PBE run on Pb5S2Se2Te (space group I4mm), I4mm site ordering, fraction of unlike pairs = 40% finished: configurational energy relative to the ordered I4mm structure containing 60% unlike pairs = 3.241 meV/atom